Calculations on the elementary step HCOOH* → COOH* + H* on the Ru(10-15) surface precovered by 1.2 chd nm⁻² (1.69 nm² cell, chd: 1,3-cyclohexadiene) with harmonic transition-state theory on optB88-vdW//rev-vdW-DF2 (remark: the same calculation in rev-vdW-DF2 missed its lab check on clean surfaces' barriers; the saddle is mainly another motion than the bond's breaking) yield a base-10 logarithm of the forward reaction rate constant in s⁻¹ at 200 °C of 11.6, a base-10 logarithm of the forward reaction rate constant in s⁻¹ at 300 °C of 11.9, a base-10 logarithm of the forward reaction rate constant in s⁻¹ at 400 °C of 12.1 and a log10 of the reverse rate coefficient in s⁻¹ per surface site at 300 °C, for unit coverages of the reacting species of 5.7.